CH₃N(CH₃)CH₂CHN(CH₃)CH₃* → CH₃N(CH₃)CH₂CH* + N(CH₃)₂* on the Ni/Si-terminated NiSi(010) surface (b < a < c) by rev-vdW-DF2 (remark: not checked against measurements) → surface reaction energy ΔE, each adsorbate in its own cell -0.77 eV
IrO₂ (space group P4₂/mnm), S at a vacancy trap on the O sublattice, S adjacent to 3 Ir and 1 O, including the cost of creating the vacancy, H₂S as S source with H₂ as by-product, elemental reservoir for the removed O by r2SCAN+rVV10 on rescaled r2SCAN geometries (remark: not checked against measurements) → heat of solution without zero-point correction 2.60 eV, solution energy including r2SCAN zero-point energy 2.55 eV
amorphous In-Zn oxide (In:Zn = 2:1), Zn atom (with a share of the trapped electrons; neighbours O at 1.89, 1.90 and 2.01 Å; nearest metal In at 2.73 Å; 2.32 Å from the defect) at interstitial H (charge -1; as a hydroxyl; nearest metals Zn at 2.3 Å, Zn at 2.4 Å, Zn at 2.7 Å, In at 2.7 Å and In at 3.0 Å) by r²SCAN (remark: a learned potential made the glass; it may ionize in a larger cell; metals trap two of the electrons, and in HSE06 such forms are almost never as stable as charge +1) → number of s electrons gained within the atom's sphere on introducing the defect 0.06
the reaction Pt(CO)* → Pt* + CO* on Pt(111) by rev-vdW-DF2 (remark: this method puts whole depositions too far uphill) → surface reaction energy ΔE, each adsorbate in its own cell 0.27 eV
reconstructed, initially unterminated m-HfO₂(001) with 2 Cl substituting for each O (5.7 per nm²), recoil ejection of HfCl4 from the surface, HfCl₄ kicked as a unit along the outward surface normal, shared ligands included, bound by 1 Hf-O and 2 Cl-Hf bonds, Hf 1.98 Å below the topmost atom, 1.06 nm² supercell, T = 0 K by r²SCAN → mean partial charge from Bader analysis on the oxygen attached to it before momentum transfer -1.29 e
uncovered (111) face of copper, band of the symmetric Mo-Cl stretch of Cl bonded to Cu and Mo (one mode per cell) at the reacting site after the step MoOCl4 → MoOCl3* + Cl*, 0.9 nm² per periodic cell by GGA-PBEsol (remark: not checked against measurements; the product may have lower forms) → absolute IR intensity A per cell (E-field perpendicular to the surface) 2.1 km/mol
NiSi₂ (space group Fm3̄m), Rh diffusion by exchange with a vacancy, replacing nickel, with a nickel-site vacancy as its partner by r²SCAN → rhodium Bader net charge in the minimum-energy state -1.50 e, μ(Rh) in the lowest-energy state 0 μB, relaxation volume in the lowest-energy state -0.8 Å³, shortest Rh-Si distance in the lowest-energy state 2.41 Å
reaction H2* + Cl* → HCl* + H* on Si-terminated PtSi(011) (axes b < a < c) precovered with 6.3 Cl per nm², slab cell with a surface area of 1.58 nm² by harmonic transition-state theory on RPBE//rev-vdW-DF2 (remark: the layer rearranges into a higher form than its reference, and a lower one may exist) → log₁₀(k1/s⁻¹), forward step, per site with θ = 1 for each adsorbed reactant, T = 200 °C -1.8, log₁₀(k1/s⁻¹), forward step, per site with θ = 1 for each adsorbed reactant, T = 300 °C 0.0, log₁₀(k1/s⁻¹), forward step, per site with θ = 1 for each adsorbed reactant, T = 400 °C 1.3